According to PBE+D3(BJ), MoPtS4 (P-6m2) (ε_[11-20] = -1.6%, uniaxial) has a density of states within about 0.2 eV of the Fermi energy of 0.552 states/eV per atom, an E_strain of 1.491 meV atom⁻¹ and a uniaxial stress (+ tensile, − compressive) of -1.538 GPa. According to DFT (PBE), Ni3Fe (I4/mmm) has a density of states within about 0.2 eV of the Fermi energy of 1.016 states/eV per atom, a mean magnitude of the group velocity on the Fermi surface of 2.367 10⁵ m/s, a spin polarisation in the vicinity of the Fermi level of -68.51 % and a largest local magnetic moment (spin contribution) of 2.826 μ_B. Experimentally, Ni3Fe (Cu3Au type, Pm-3m) has an ordered moment of 2.99 μB (for Fe, ordered state). According to DFT (PBEsol), LiAg2Tl (I4/mmm) (with the lattice vectors of LiPd2Tl) has a density of states within about 0.2 eV of the Fermi energy of 0.269 states/eV per atom and a mean magnitude of the group velocity on the Fermi surface of 12.38 10⁵ m/s. At the DFT (PBE) level, In3Pb2Se2 (R-3m) shows a density of states within about 0.2 eV of the Fermi energy of 0.592 states/eV per atom. At the DFT (PBEsol) level, TaIrS4 (P2/m) shows a density of states within about 0.2 eV of the Fermi energy of 0.250 states/eV per atom. According to rVV10, Sn5C4Ge (R3m) has a density of states within about 0.2 eV of the Fermi energy of 0.253 states/eV per atom. At the DFT (r2SCAN) level, ZrSi (F-43m) (under 12 GPa pressure) shows a density of states within about 0.2 eV of the Fermi energy of 0.535 states/eV per atom. At the DFT (PBEsol) level, Zr2VRu3Si3 (Amm2) (ε = -4.5% along [100], all other strain components zero) shows a density of states within about 0.2 eV of the Fermi energy of 0.739 states/eV per atom, a spin polarisation in the vicinity of the Fermi level of 1.58 %, an E_strain of 26.99 meV atom⁻¹ and a uniaxial stress (+ tensile, − compressive) of -13.31 GPa. According to DFT (PBE), Cd2SSe (P4/mmm) (under 8 GPa pressure) has a density of states within about 0.2 eV of the Fermi energy of 0.077 states/eV per atom. At the DFT-LDA level, WPb2 (P6_222) (biaxial ε_∥ = +2%, (0001) plane) shows a density of states within about 0.2 eV of the Fermi energy of 0.691 states/eV per atom. At the DFT-LDA level, rutile MoO2 (P4_2/mnm) (remark: doubtful) shows a density of states within about 0.2 eV of the Fermi energy of 1.223 states/eV per atom. At the DFT (r2SCAN) level, B2 VRu shows a density of states within about 0.2 eV of the Fermi energy of 1.496 states/eV per atom, a mean magnitude of the group velocity on the Fermi surface of 3.217 10⁵ m/s, a modulus of rigidity (Hill average) of 89.49 GPa, a polycrystalline Young's modulus (Hill) of 242.2 GPa, a single-crystal elastic constant C11 of 370.7 GPa and a single-crystal elastic constant C12 of 226.3 GPa. According to DFT (PBE), CoNiGe2 (Pmc2_1) (+1.12% shear deformation between [100] and [010]) has a density of states within about 0.2 eV of the Fermi energy of 0.363 states/eV per atom, an E_strain of 0.433 meV atom⁻¹ and a shear component of the stress tensor of 0.913 GPa. According to DFT-LDA, CoCuAl (F-43m) (biaxial ε_∥ = +1.5%, (111) plane) has a density of states within about 0.2 eV of the Fermi energy of 1.022 states/eV per atom, a mean magnitude of the group velocity on the Fermi surface of 2.588 10⁵ m/s, a spin polarisation in the vicinity of the Fermi level of -39.13 % and a largest local magnetic moment (spin contribution) of 0.593 μ_B. According to DFT (PBEsol), Mn2NiS2Se (P3m1) (biaxial ε_∥ = -2%, (11-20) plane) has a density of states within about 0.2 eV of the Fermi energy of 0.569 states/eV per atom, a spin polarisation in the vicinity of the Fermi level of 19.41 %, a largest local magnetic moment (spin contribution) of 3.633 μ_B, an E_strain of 6.351 meV atom⁻¹ and an average in-plane normal stress (+ tensile, − compressive) of -3.159 GPa. According to DFT-LDA, SnSeTe (P6_3mc) has a density of states within about 0.2 eV of the Fermi energy of 0.624 states/eV per atom. At the DFT (PBE) level, SrZn2Sb2 (P-3m1) (under 1 GPa pressure) (remark: doubtful) shows a density of states within about 0.2 eV of the Fermi energy of 0.038 states/eV per atom. At the PBE+D3(BJ) level, WTiSSe3 (P3m1) (biaxial ε_∥ = -1.5%, (0001) plane) shows a density of states within about 0.2 eV of the Fermi energy of 0.234 states/eV per atom, an E_strain of 6.093 meV atom⁻¹ and an average in-plane normal stress (+ tensile, − compressive) of -3.103 GPa. According to LAK, WReO6 (Fm-3m) has a density of states within about 0.2 eV of the Fermi energy of 0.168 states/eV per atom. According to DFT-LDA, LiAgAuSn (F-43m) has a density of states within about 0.2 eV of the Fermi energy of 0.222 states/eV per atom. According to optB86b-vdW, InAuSe (P4/mmm) (remark: doubtful) has a density of states within about 0.2 eV of the Fermi energy of 0.517 states/eV per atom and a mean magnitude of the group velocity on the Fermi surface of 6.379 10⁵ m/s. At the DFT (PBEsol) level, W3Re (P2/m) (biaxial ε_∥ = +1%, (001) plane) shows a density of states within about 0.2 eV of the Fermi energy of 0.723 states/eV per atom, a mean magnitude of the group velocity on the Fermi surface of 6.012 10⁵ m/s, an E_strain of 5.054 meV atom⁻¹ and an average in-plane normal stress (+ tensile, − compressive) of 5.509 GPa. According to DFT (PBE), AgPd2AuSb2 (P3m1) has a density of states within about 0.2 eV of the Fermi energy of 0.414 states/eV per atom. According to LDA+SOC, Te (Pm-3m) (at 4.5 GPa) has a density of states within about 0.2 eV of the Fermi energy of 0.534 states/eV per atom. According to DFT (r2SCAN), MnAl (Pm-3m) has a density of states within about 0.2 eV of the Fermi energy of 0.503 states/eV per atom, a mean magnitude of the group velocity on the Fermi surface of 5.535 10⁵ m/s, a spin polarisation in the vicinity of the Fermi level of -41.81 % and a largest local magnetic moment (spin contribution) of 3.336 μ_B. As measured, MnAl (τ, P4/mmm) has an ordered moment of 1.94 μB (for Mn). At the DFT (PBEsol) level, Hf2CN (R-3m) (ε_[0001] = +0.75%, uniaxial) shows a density of states within about 0.2 eV of the Fermi energy of 0.231 states/eV per atom, an E_strain of 0.867 meV atom⁻¹ and a uniaxial stress (+ tensile, − compressive) of 3.209 GPa. At the vdW-DF-cx level, HfSi3C3Sn (R3m) shows a density of states within about 0.2 eV of the Fermi energy of 0.292 states/eV per atom. According to DFT (PBEsol), Ta2NbC3 (I4/mmm) (+3% shear deformation between [100] and [001]) has a density of states within about 0.2 eV of the Fermi energy of 0.278 states/eV per atom, an E_strain of 5.863 meV atom⁻¹ and a shear component of the stress tensor of 5.642 GPa. According to DFT (PBE), Ti2MoVSi4 (Pmm2) has a density of states within about 0.2 eV of the Fermi energy of 0.597 states/eV per atom. At the revPBE level, PbHgSTe (P4/mmm) shows a density of states within about 0.2 eV of the Fermi energy of 0.330 states/eV per atom and a mean magnitude of the group velocity on the Fermi surface of 6.639 10⁵ m/s. According to DFT (PBE), LaPd2Sb2 (P4/nmm) (+1.12% shear deformation between [110] and [001]) (remark: doubtful: the cells may differ in a second way, such as a distortion that only some of them made, so their differences needn't come from the stated change) has a density of states within about 0.2 eV of the Fermi energy of 0.407 states/eV per atom, an E_strain of -0.200 meV atom⁻¹ and a shear component of the stress tensor of 0.132 GPa. At the GFN1-xTB (tight binding) level, NbPt2Se6 (P-3m1) (+3.6% shear deformation between [1-100] and [0001]) shows a density of states within about 0.2 eV of the Fermi energy of 1.006 states/eV per atom, an E_strain of -15.26 meV atom⁻¹ and a shear component of the stress tensor of -0.134 GPa.